PBEsol gives Si₆Ge₅C (space group P31m) a formation enthalpy of 0.09 eV/atom. r2SCAN+SOC predicts that a neutral interstitial krypton atom (Krᵢ) in InCa₆O₈ (space group Fm3̄m) (30-atom simulation cell) has an electronic density of states near the Fermi level (within about 0.4 eV) of 0.310 states/eV per atom. vdW-DF-C09 gives La substituting for Ca (14-fold site) in Ca3Pd2 (space group R-3) (1 in 18) (remark: doubtful: it includes the strain energy of another functional's geometry) a substitution energy E_sub of -0.02 eV. LDA predicts that RhB(101̄0) surface (space group P6₃/mmc) (film thickness 11.6 Å) has an electronic density of states near the Fermi level (within about 0.2 eV) of 0.207 states/eV per atom.